RPBE + dilute-defect thermodynamics gives a Si_i center in WSi2 in I4/mmm (in an open site, not as a dumbbell, lowest such form found) (remark: not checked against measurements; may not be converged with the cell's size) an effective defect formation energy E_f,eff from the local Arrhenius slope of concentration at 300 °C, stoichiometric compound of 5.66 eV, an effective defect formation energy E_f,eff from the local Arrhenius slope of concentration at 300 °C, off-stoichiometric with 0.2 at.% excess Si of 4.80 eV and an effective defect formation energy E_f,eff from the local Arrhenius slope of concentration at 300 °C, off-stoichiometric with 0.2 at.% excess W of 7.24 eV.